Simulation summary

* W₂B deposited on 6H-SiC (0001): r²SCAN interfacial energy 2.79 J m⁻²
* Ir on AlP(110): r²SCAN interfacial energy 0.00 J m⁻²